At the r²SCAN+rVV10 level, zinc blende GaN with Ca on 8.33% of the cation sites and Hf on 8.33% of the cation sites (stress-free, one quasi-random Ga40Ca4Hf4N48 cell) (remark: the same calculation in HSE06 missed its lab check) shows a calculated electronic band gap (counting any defect levels) of 1.76 eV. According to HSE06 on r²SCAN+rVV10 geometries, wz-Al<sub>0.75</sub>Sc<sub>0.25</sub>N with a cation-site Y concentration of 2.08% (zero stress, one Al<sub>35</sub>Sc<sub>12</sub>YN<sub>48</sub> special quasirandom structure (SQS)) (remark: this method missed its lab check) has a calculated electronic band gap (counting any defect levels) of 4.76 eV. According to HSE06 on r²SCAN+rVV10 geometries, polar orthorhombic (Pca21) ZrO<sub>2</sub> with Ta on 12.5% of the cation sites and N on 6.25% of the anion sites (0 GPa, one Zr<sub>28</sub>Ta<sub>4</sub>O<sub>60</sub>N<sub>4</sub> quasirandom supercell, spatially uniform +P to −P switching, cross-plane oxygen motion through Pbcm) has a calculated electronic band gap (at the transition state) of 4.46 eV. According to HSE06 on r²SCAN+rVV10 geometries, Al-substituted polar orthorhombic HfO<sub>2</sub> with Al on 6.25% of cation sites and 1.56% of the O sites vacant to compensate it (ε<sub>xx</sub> = ε<sub>yy</sub> = +3% referred to the polar phase's (111) plane, this phase's own lowest-energy orientation, one SQS realization, Hf<sub>30</sub>Al<sub>2</sub>O<sub>63</sub>) (remark: not checked against measurements; the best-oriented polar phase is strongly distorted) has a calculated electronic band gap (counting any defect levels) of 5.43 eV. At the r²SCAN+rVV10 level, the P21/c monoclinic phase of ZrO<sub>2</sub> with La dopants on 6.25% of cation sites and V co-dopants on 6.25% (zero stress, one Zr<sub>28</sub>La<sub>2</sub>V<sub>2</sub>O<sub>64</sub> special quasirandom structure (SQS)) (remark: not checked against measurements) shows a calculated electronic band gap (counting any defect levels) of 2.39 eV. At the HSE06 on r²SCAN+rVV10 geometries level, antipolar orthorhombic (Pbca) HfO2 (clamped to the polar phase's (011) plane at +3% biaxial strain, in its own lowest orientation) (remark: not checked against measurements) shows a calculated electronic band gap of 5.89 eV. According to HSE06, hexagonal wurtzite Al<sub>0.75</sub>Sc<sub>0.25</sub>N having Mg on 18.8% of its cation sites and compensating vacancies on 6.25% of its N sites (zero stress, one Al<sub>27</sub>Sc<sub>12</sub>Mg<sub>9</sub>N<sub>45</sub> special quasirandom structure (SQS)) (remark: this method missed its lab check) has a calculated electronic band gap (counting any defect levels) of 2.18 eV. At the HSE06 on r²SCAN+rVV10 geometries level, polar orthorhombic (Pca21) Hf0.5Zr0.5O2 with Sb on 6.25% of the cation sites and compensating vacancies on 1.56% of the O sites (stress-free, one quasi-random Hf15Zr15Sb2O63 cell) (remark: not checked against measurements) shows a calculated electronic band gap (counting any defect levels) of 3.30 eV. At the HSE06 on r²SCAN+rVV10 geometries level, sphalerite-type Al<sub>0.83</sub>Sc<sub>0.17</sub>N with Lu occupying 8.33% of the cation sublattice (zero stress, one Al<sub>36</sub>Sc<sub>8</sub>Lu<sub>4</sub>N<sub>48</sub> special quasirandom structure (SQS)) (remark: this method missed its lab check) shows a calculated electronic band gap (counting any defect levels) of 4.13 eV. At the HSE06 on r²SCAN+rVV10 geometries level, polar orthorhombic (Pca21) Hf<sub>0.5</sub>Zr<sub>0.5</sub>O<sub>2</sub> with Nb on 6.25% of the cation sites and N on 3.12% of the anion sites (no applied stress, one quasirandom Hf<sub>15</sub>Zr<sub>15</sub>Nb<sub>2</sub>O<sub>62</sub>N<sub>2</sub> supercell, lowest-energy route found for polarity inversion of 32 f.u., path unconstrained) shows a calculated electronic band gap (at the transition state) of 4.70 eV. According to HSE06 on r²SCAN+rVV10 geometries, AlN (wurtzite), Mg content 8.33% and Hf content 8.33% of cation sites ((0001) film, +3% biaxial strain, one Al<sub>40</sub>Mg<sub>4</sub>Hf<sub>4</sub>N<sub>48</sub> SQS) (remark: this method missed its lab check) has a calculated electronic band gap (counting any defect levels) of 3.83 eV. At the HSE06 on r²SCAN+rVV10 geometries level, polar orthorhombic (Pca21) HfO2 with N on 6.25% of the anion sites and compensating vacancies on 3.12% of the O sites (stress-free, Hf32O58N4 cell, uniform polarization reversal with the polar and spacer layers swapping roles) shows a calculated electronic band gap (at the transition state) of 4.59 eV. At the PBEsol level, P42/nmc tetragonal HfO<sub>2</sub>, Zn on 9.38% of cation sites, compensating O vacancies on 4.69% of O sites (zero stress, one Hf<sub>29</sub>Zn<sub>3</sub>O<sub>61</sub> special quasirandom structure (SQS)) (remark: not checked against measurements; the tetragonal cell is distorted, and is tetragonal only on average) shows a calculated electronic band gap (counting any defect levels) of 4.01 eV. According to LDA, Er-substituted polar orthorhombic Hf<sub>0.5</sub>Zr<sub>0.5</sub>O<sub>2</sub> with Er on 6.25% of cation sites and 1.56% of the O sites vacant to compensate it (zero stress, one Hf<sub>15</sub>Zr<sub>15</sub>Er<sub>2</sub>O<sub>63</sub> special quasirandom structure (SQS)) (remark: not checked against measurements; 4f levels left out) has a calculated electronic band gap (counting any defect levels) of 3.35 eV. According to HSE06 on r²SCAN+rVV10 geometries, magnesium-doped wurtzite ZnO (25% of cation sites) with dopants only in alternate basal planes (Zn<sub>36</sub>Mg<sub>12</sub>O<sub>48</sub> cell relaxed to zero stress, P reversal in 48 f.u., lowest-energy path obtained with no constraints imposed) has a calculated electronic band gap (at the transition state) of 3.09 eV. According to rev-vdW-DF2, a bilayer of MoSSe (S-Mo-Se from the bottom) in AbA BaB stacking (site letters run upward through the stack, cations lowercase and anions uppercase) (remark: not checked against measurements) has a calculated electronic band gap of 0.89 eV.